First-principles data

YAG (YAG), Hf replacing Y by DD-RSH-CAM => distance from the Hf atom to its nearest neighbour, O (charge +1) 2.18 Å, displacement of the Hf atom from the lattice site (charge +1) 0.01 Å, distance from the Hf atom to its nearest neighbour, O (charge 0) 2.25 Å, displacement of the Hf atom from the lattice site (charge 0) 0.01 Å, distance from the Hf atom to its nearest neighbour, O (charge -1) 2.19 Å, displacement of the Hf atom from the lattice site (charge -1) 0.27 Å
paratellurite (tellurium dioxide), Hf replacing Te by HSE06 hybrid DFT (remark: this charge state isn't settled) => distance from the Hf atom to its nearest neighbour, O (charge +3) 2.07 Å, displacement of the Hf atom from the lattice site (charge +3) 0.93 Å, distance from the Hf atom to its nearest neighbour, O (charge 0) 1.93 Å, displacement of the Hf atom from the lattice site (charge 0) 0.01 Å, distance from the Hf atom to its nearest neighbour, O (charge -2) 1.99 Å, displacement of the Hf atom from the lattice site (charge -2) 0.19 Å
rock salt magnesium oxide, Hf replacing Mg by HSE06 hybrid DFT => distance from the Hf atom to its nearest neighbour, O (charge +2) 2.08 Å, displacement of the Hf atom from the lattice site (charge +2) 0.00 Å, distance from the Hf atom to its nearest neighbour, O (charge 0) 2.20 Å, displacement of the Hf atom from the lattice site (charge 0) 0.00 Å
ferroelectric LiTaO3 [R3c], Hf on Ta's site by DD-RSH-CAM => distance from the Hf atom to its nearest neighbour, O (charge +3) 1.92 Å, displacement of the Hf atom from the lattice site (charge +3) 0.34 Å, distance from the Hf atom to its nearest neighbour, O (charge -1) 2.01 Å, displacement of the Hf atom from the lattice site (charge -1) 0.02 Å
t-zirconia, Hf replacing Zr by r2SCAN meta-GGA => distance from the Hf atom to its nearest neighbour, O (charge +2) 2.00 Å, displacement of the Hf atom from the lattice site (charge +2) 0.29 Å
cubic scandium oxide [Ia-3, no. 206], Hf replacing Sc, on the 24d site with 6 O neighbours at a mean 2.12 Å by r2SCAN meta-GGA (remark: this charge state isn't settled) => distance from the Hf atom to its nearest neighbour, O (charge -1) 2.04 Å, displacement of the Hf atom from the lattice site (charge -1) 0.25 Å
α-tin monoxide, Hf replacing Sn by DD-RSH-CAM (remark: this charge state isn't settled) => distance from the Hf atom to its nearest neighbour, O (charge +2) 2.02 Å, displacement of the Hf atom from the lattice site (charge +2) 0.17 Å, distance from the Hf atom to its nearest neighbour, O (charge +1) 2.04 Å, displacement of the Hf atom from the lattice site (charge +1) 0.25 Å